With r²SCAN molecular dynamics, we obtain for the recoil ejection of Si from the surface of initially bare β-Si3N4(10-10), then modified (2 N replaced by 3 O: 3.0 per nm²) (kick along the outward normal to the Si atom, which has 2 Si-N and 2 Si-O bonds to the surface and lies 0.88 Å below the highest atom, 1.32 nm² cell at 0 K) (remark: not checked against measurements) a residual outward Ek of escaped Si (est., E_recoil = 21.42 eV) of 0.61 eV and a residual outward Ek of escaped Si (est., E_recoil = 24.13 eV) of 4.09 eV.